First-principles data

DFT-r2SCAN gives Sm₂SiO₄Te in Pbcm, #57 (600 K) a frequency below which heat is carried (50%) of 59 cm-1 and a frequency below which heat is carried (90%) of 270 cm-1.
r2SCAN+rVV10 gives V3MoS8 in Cm (at 600 K) a frequency below which heat is carried (50%) of 104 cm-1 and a frequency below which heat is carried (90%) of 207 cm-1.
r2SCAN+U predicts that Ni₂Ge₃O₈ in C2/m, #12 (300 K) has a frequency below which heat is carried (50%) of 74 cm-1 and a frequency below which heat is carried (90%) of 180 cm-1.
r2SCAN+rVV10 gives SnIn₄MgSe₈ in R3m, #160 (300 K) a frequency below which heat is carried (50%) of 23 cm-1 and a frequency below which heat is carried (90%) of 68 cm-1.